Compound	System	Functional	Remark	Result
clean RuAl(110)	ordered monolayer of the phosphonic acid C11H26NO3P (R-PO(OH)2 → RPO3H* + ½ H2, R = 11-aminoundecyl), areal density 3.99 nm⁻², 1-molecule supercell	rev-vdW-DF2	not checked against measurements; r2SCAN+rVV10's magnetism here may be an artefact	average reaction energy per adsorbate (uncoated surface and gas as reference, negative = favourable) -2.83 eV; reaction energy per unit area relative to the uncoated surface and gas-phase molecules (negative = favorable) -11.3 eV/nm²; substrate work function before coating 4.95 eV
Al(111) (clean surface)	ordered monolayer of the carboxylic acid C7H6O2 (R-COOH → RCOO* + ½ H2, R = phenyl), areal density 3.63 nm⁻², 1-molecule supercell	rev-vdW-DF2	not checked against measurements; a thicker slab binds a little more weakly	average reaction energy per adsorbate (uncoated surface and gas as reference, negative = favourable) -2.08 eV; reaction energy per unit area relative to the uncoated surface and gas-phase molecules (negative = favorable) -7.5 eV/nm²
bare tetragonal SrTiO3(001), TiO2-ended	ordered monolayer of the carboxylic acid C11H5F17O2 (R-COOH → RCOO* + H*, R = 1H,1H,2H,2H-perfluorodecyl, H* on a surface anion), 3.3 molecules per nm², 1 per cell	r2SCAN+rVV10 on rev-vdW-DF2 geometries	not checked against measurements	average reaction energy per adsorbate (uncoated surface and gas as reference, negative = favourable) -3.15 eV
Ir(111) (clean surface)	ordered monolayer of the thiol C11H25NS (R-SH → RS* + ½ H2, R = 11-aminoundecyl), areal density 3.93 nm⁻², 1-molecule supercell	optB88-vdW on rev-vdW-DF2 geometries	not checked against measurements; a thicker slab probably binds a little more strongly	average reaction energy per adsorbate (uncoated surface and gas as reference, negative = favourable) -3.06 eV